Calculated properties

crystal, space group, case, method, remark, result
anatase (titanium dioxide), -, "V_Ti defect, net spin 2 μB at charge 0 and 1 μB at charge -1, in a metastable form at charge 0", HSE06, one charge is never the lowest (negative U); one vibration describes it poorly; such values missed their lab check, "effective phonon energy ħΩ in charge state 0, along the 0/-1 configuration coordinate 17 meV; dimensionless Huang–Rhys coupling constant S for the defect relaxing in charge state -1 from its charge 0 geometry 77; effective phonon energy ħΩ in charge state -1, along the 0/-1 configuration coordinate 25 meV"
BaTiO3-based perovskite alloy with 1 Na on the Ba sublattice and 1 Ta on the Ti sublattice per 8 formula units, -, "one quasi-random cell, stress-free, space group Cm, pseudocubic axes a ≤ b ≤ c, single domain at 0 K and fixed strain", LDA, "the same calculation in r2SCAN+rVV10 missed its lab check; seems to include a switch that may be irreversible; the cell is polar, so this may be a frozen ferroelectric's response", "b-axis relative permittivity between −1 and +1 MV/cm 240; b-axis induced polarization at E = 1 MV/cm (stiffer bias polarity) 5.63 μC/cm2; Wst (1 MV/cm, E ∥ b, stiffer sense) 2.63 J/cm³; induced polarization ΔP at E = 1 MV/cm in the more polarizable sense of b 36.71 μC/cm2; energy storage density at 1 MV/cm along b, in the softer direction 2.20 J/cm³"
CH3OH* dissociation into CH3* and OH* on Mo(110) with 2.7 preadsorbed CH2CHCH2 per nm², -, 1.12 nm² cell, rev-vdW-DF2, "this method missed its lab check on clean surfaces' barriers; only an estimate, as no saddle converged", "forward barrier Ea,fwd, referenced to the adsorbed reactant 0.90 eV; activation energy of the reverse reaction from the separately adsorbed products 2.63 eV; change in apparent activation energy relative to the clean surface, both measured from the gas phase 0.07 eV"
α-quartz silica, "P3_221, trigonal", "Na_i–Ge_Si complex, net spin 0 μB at charge +1 and 1 μB at charge 0, in a metastable form at charge +1", r2SCAN, one charge is never the lowest (negative U), configuration coordinate displacement ΔQ for the +1/0 transition 7.95 amu^½ Å; peak atomic displacement for the +1/0 charge-state pair 0.81 angstrom
monoclinic zirconia, -, "O_i–Cl_O complex, charge -2, spin 1/2, on the O site with 3 Zr at a mean 2.09 Å, about C1 symmetry, nucleus: Zr with 7 O at 2.05 to 2.21 Å, 3.38 Å from the atom with the most spin", PBEsol on HSE06 geometries, "hardly checked against measurements for such a metal; the orbital term is left out, and may be large; the isotropic part lacks core polarization", ⁹¹Zr dipolar hyperfine term T (A∥ = a_iso + 2T) 0.87 MHz
Si–Br bond cleavage by F⁻ in Si(SiH3)3–Br (a cluster model of halogen-etched silicon) in aqueous solution, -, "6 further explicit waters, etchant at 1 mol/L, associative path", ωB97M-V/SMD//B3LYP-D4, "this method missed its lab check; the change with temperature is unreliable; rough, as its top isn't a saddle", activation free energy at 80 °C (largest rise from the reactants or any earlier minimum) 30.1 kJ/mol; log10 of the reaction rate per bond in 1/s from the Eyring equation at 80 °C with 1 M etchant 8.4
reaction Ni(Me-amd)2* → Ni(Me-amd)* + Me-amd* on Al/Ni-terminated NiAl(110) precovered with 11.0 H per nm², -, "1.64 nm² cell, Me-amd: N,N'-dimethylacetamidinate", rev-vdW-DF2, "this method missed its lab check on clean surfaces' barriers; the barrier may be far too high, as the path may not begin at the reactant's lowest pose", "forward barrier Ea,fwd, referenced to the adsorbed reactant 1.33 eV; apparent activation barrier, referenced to the gas-phase reactant -2.00 eV"
V_Ga near the HfO2/GaN(0001) interface, -, "4.2 Å into the GaN from interface 2, the N face, (000-1), of GaN against HfO2, at a site bonded to 4 N", HSE06, one site in one model; shallow levels aren't counted; the defect moves or rebonds away from this site; includes a wider rearrangement of the stack, stable charge state q at EF = EV (GaN) 4 e; charge state with the lowest formation energy for EF at the CBM of GaN -3 e